Crystal	Symmetry	Functional	Result
V5W4Fe	P4/mmm	DFT (r2SCAN)	Im ε_inter at ħω = 0.5 eV 88; Im ε_inter at ħω = 0.75 eV 54; Im ε_inter at ħω = 1 eV 44; Im ε_inter at ħω = 1.25 eV 40; Im ε_inter at ħω = 1.5 eV 30; Im ε_inter at ħω = 2 eV 25
Cu2 La1 Zn2	I4/mmm, tetragonal	DFT (r2SCAN)	Im ε_inter at ħω = 3 eV 7.7; Im ε_inter at ħω = 5 eV 5.4
C8H12N12	P2_1/c, monoclinic	r²SCAN+rVV10	m_e* 8.60 m0
MoGa2	Cmcm	DFT (r2SCAN)	optical dielectric constant (real part, 633 nm) 15; imaginary relative permittivity (2nk) at 633 nm 13
C4 N3 O1 Ti8	R-3m, rhombohedral	DFT (r2SCAN)	nearest-neighbour bond length d(Ti–C) 2.09 Å; nearest-neighbour bond length d(Ti–N) 2.15 Å; nearest-neighbour bond length d(Ti–O) 2.20 Å
Pt2 Se3 Zn1	P-3m1, trigonal	DFT (r2SCAN)	density of electronic states at ε_F 0.096 per eV per atom
Am1 La4 N5	I4, tetragonal	DFT (r2SCAN)	V_zz(La) -5.06 ×10²¹ V/m²; EFG asymmetry parameter η at the La site 0.80; size of the La NMR quadrupolar coupling C_Q 25.2 MHz; highest NQR transition frequency for La 5.03 MHz
Ca2 S4 Sn1	Cmmm, orthorhombic	r²SCAN+rVV10	energy spacing of the two uppermost valence bands 0.13 eV
Hf1 Mg1 Zn2	P4/mmm, tetragonal	DFT (r2SCAN)	enthalpy of formation -0.17 eV per atom
AgCd3Hf3F20	P63/m	DFT (r2SCAN)	electron DOS mass m_de 4.5 m0; N_c at 300 K 2.4e+20 cm⁻³; spacing of the two lowest conduction bands in the spin channel of the CBM 4.50 eV; hole mass 0.62 m0; valence-band density-of-states effective mass 4.1 m0; effective density of states in the valence band at 300 K 2.1e+20 cm⁻³
Ca1 In2 O4	Fd-3m, cubic	DFT (r2SCAN)	m_e* 0.32 m0
Cs1 F6 Ge1 Tl1	P312, trigonal	DFT (r2SCAN)	V_zz(Cs) 0.80 ×10²¹ V/m²; EFG asymmetry parameter η at the Cs site 0.00; size of the Cs NMR quadrupolar coupling C_Q 0.066 MHz; highest NQR transition frequency for Cs 0.014 MHz; V_zz(Tl) 11.9 ×10²¹ V/m²; EFG asymmetry parameter η at the Tl site 0.00
F7 Ru1 Xe1	P2_1/c, monoclinic	r²SCAN+rVV10 shifted to the HSE06 gap	direct absorption edge (α = 1 μm⁻¹) 3.59 eV; calculated absorption onset relative to the band gap 0.00 eV; direct absorption edge (α = 10 μm⁻¹) 4.58 eV; α at 589 nm (direct transitions only) 0.00 per μm; theoretical maximum power conversion efficiency of a 0.5 μm thick solar cell from direct absorption 0.7 %
Co1 Cr1 Rb2 Se4	Fddd, orthorhombic	hybrid DFT (HSE06)	calculated band gap 1.21 eV
Ge3 Y1	Cmcm, orthorhombic	DFT (r2SCAN)	bulk modulus B_0 80 GPa
Heusler TiMnCo2	Fm-3m, cubic	DFT (r2SCAN)	optical reflectivity R at 450 nm 58 %; optical reflectivity R at 550 nm 54 %; optical reflectivity R at 633 nm 55 %; optical reflectivity R at 650 nm 55 %